DFT results

1. titanium aluminide/Ga2AsSb(110) contact: r²SCAN with HSE06 band edges (remark: this method failed a lab check: a barrier's change between two contacts on one III–V crystal; this method failed a lab check: a barrier's change between two nitrides or other such compounds on Si or Ge) n-type SBH 0.16 eV, p-type SBH 0.25 eV
2. TiIr3(100) on a TiPtSn(100) substrate: r²SCAN+rVV10 with HSE06 band edges (remark: this method failed a lab check: a barrier's change between two metals on one substrate) n-type SBH 0.93 eV, p-type SBH 0.28 eV
3. diplatinum silicide (100) on a zinc orthostannate (001) [spinel (100)] substrate: r²SCAN+rVV10 with HSE06 band edges (remark: this method failed a lab check: a barrier's change between two metals on one substrate) n-type SBH 0.50 eV, p-type SBH 2.31 eV
4. titanium aluminum carbide 312/4H-SiC(0001) contact: r²SCAN with HSE06 band edges (remark: this method failed its lab check) n-type SBH 1.15 eV, p-type SBH 1.98 eV
5. nickel monoaluminide (110)/calcium titanate (100) stack: r²SCAN+rVV10 with HSE06 band edges n-type SBH 0.09 eV
6. dicobalt silicide/CdZnTe2(110) contact: r²SCAN with HSE06 band edges (remark: this method failed a lab check: a barrier's change between two contacts on one III–V crystal; this method failed a lab check: a barrier's change between two nitrides or other such compounds on Si or Ge) n-type SBH 0.36 eV, p-type SBH 1.11 eV
7. dimolybdenum boride/indium phosphide (100) contact: r²SCAN with HSE06 band edges (remark: this method failed its lab check) n-type SBH 0.34 eV, p-type SBH 0.99 eV
8. scandium trialuminide (110) on a zinc orthostannate (001) [spinel (100)] substrate: r²SCAN+rVV10 with HSE06 band edges (remark: this method failed a lab check: a barrier's change between two metals on one substrate) n-type SBH -0.04 eV, p-type SBH 2.86 eV
9. Hf2Ga3/gallium nitride (000-1) contact: r²SCAN with HSE06 band edges (remark: this method failed its lab check) n-type SBH 0.95 eV, p-type SBH 2.20 eV
10. Pd2B/AlGaN2(0001) contact: r²SCAN with HSE06 band edges (remark: this method failed its lab check) n-type SBH 2.12 eV, p-type SBH 2.07 eV
11. Cu3Al(001) on an Y6WO12(10-11) substrate: r²SCAN+rVV10 with HSE06 band edges (remark: this method failed a lab check: a barrier's change between two metals on one substrate) n-type SBH 0.23 eV, p-type SBH 4.19 eV
12. silver/aluminum phosphide (001) contact: r²SCAN with HSE06 band edges (remark: this method failed a lab check: a barrier's change between two contacts on one III–V crystal; this method failed a lab check: a barrier's change between two nitrides or other such compounds on Si or Ge) n-type SBH 0.89 eV, p-type SBH 1.37 eV
13. monolayer SnSe2 on RhTe2: r²SCAN+rVV10 with HSE06 band edges (remark: this method failed a lab check: a barrier's change between two contacts, against spectra) n-type SBH 0.137 eV, p-type SBH 1.298 eV
14. NbCr2/3C-SiC(100) contact: r²SCAN with HSE06 band edges (remark: this method failed its lab check) n-type SBH 0.43 eV, p-type SBH 1.80 eV
15. titanium diselenide (0001) on a tellurium dioxide (101) substrate: r²SCAN+rVV10 with HSE06 band edges (remark: this method failed a lab check: a barrier's change between two metals on one substrate) n-type SBH 2.50 eV, p-type SBH 1.62 eV
16. Nb3Ir/aluminum antimonide (001) contact: r²SCAN with HSE06 band edges (remark: this method failed its lab check) n-type SBH 1.03 eV, p-type SBH 0.55 eV
17. Ir(001) on HfO2(001) (tetragonal zirconia structure): r²SCAN+rVV10 with HSE06 band edges n-type SBH 2.55 eV
18. Pm-3m BaNbO3(110) on I-42d CuGaSe2(110): r²SCAN+rVV10 with HSE06 band edges (remark: this method failed a lab check: a barrier's change between two metals on one substrate) n-type SBH 0.01 eV, p-type SBH 1.35 eV
19. Al0.9Ta0.1O1.6/gallium nitride insulator-semiconductor interface: r²SCAN with hybrid band edges (remark: a learned potential made the glass; this method failed a lab check: barrier for electrons) conduction band offset Ec(Al0.9Ta0.1O1.6) − Ec(GaN) 2.459 eV
20. Y2BiO2(001) on a CZTSe(100) substrate: r²SCAN+rVV10 with HSE06 band edges (remark: this method failed a lab check: a barrier's change between two metals on one substrate) n-type SBH 0.47 eV, p-type SBH 0.29 eV
21. Ir(111) on MgAl2O4(001) (spinel structure): r²SCAN+rVV10 with HSE06 band edges n-type SBH 4.04 eV
22. Sc3Si5/N-terminated diamond(110) contact: r²SCAN with HSE06 band edges (remark: this method failed its lab check) n-type SBH 2.16 eV, p-type SBH 3.14 eV
23. monolayer phosphorene on Ag(100): r²SCAN+rVV10 with HSE06 band edges (remark: this method failed a lab check: a barrier's change between two contacts, against spectra) n-type SBH 0.342 eV, p-type SBH 1.175 eV
24. Pnnm PtGe2(010) on R-3m CuFeO2(01-12): r²SCAN+rVV10 with HSE06 band edges (remark: this method failed a lab check: a barrier's change between two metals on one substrate) n-type SBH 0.71 eV, p-type SBH 1.01 eV
25. PtTe2 on 4H-SiC(000-1): r²SCAN with HSE06 band edges (remark: this method failed its lab check) n-type SBH 1.65 eV, p-type SBH 1.49 eV
26. molybdenum disilicide (110)/zirconium diselenide monolayer junction: r²SCAN+rVV10 with HSE06 band edges (remark: this method failed a lab check: a barrier's change between two contacts, against spectra) n-type SBH 0.304 eV, p-type SBH 0.739 eV
27. pentatitanium trisilicide/silicon(111) contact, with W segregation: r²SCAN with HSE06 band edges (remark: this method failed its lab check) n-type SBH 0.36 eV, p-type SBH 0.76 eV
28. P42/mnm MoO2(101) on R3m ZrCl2(0001): r²SCAN+rVV10 with HSE06 band edges (remark: this method failed a lab check: a barrier's change between two metals on one substrate) n-type SBH 0.57 eV, p-type SBH 0.80 eV
29. cobalt monoboride (210) on a La3TaO7(100) substrate: r²SCAN+rVV10 with HSE06 band edges (remark: this method failed a lab check: a barrier's change between two metals on one substrate) n-type SBH 2.73 eV, p-type SBH 2.19 eV
30. C in place of Ge or Si at the interface of NiSi0.5Ge0.5(010) on Si0.5Ge0.5(001), 1.62×10¹⁴ per cm²: HSE (remark: another sort of site lies lower; an idealized interface; the same calculation in r2SCAN failed its lab check) electron Schottky barrier height 0.71 eV, valence-band Schottky barrier 0.21 eV
31. P4/mmm CoPt(100) on P4mm PbTiO3(100): r²SCAN+rVV10 with HSE06 band edges (remark: this method failed a lab check: a barrier's change between two metals on one substrate) n-type SBH 0.62 eV, p-type SBH 2.24 eV
32. Pnma SrRuO3(100) on P-3m1 BaMg2Sb2(10-11): r²SCAN+rVV10 with HSE06 band edges (remark: this method failed a lab check: a barrier's change between two metals on one substrate) n-type SBH 1.10 eV, p-type SBH 0.07 eV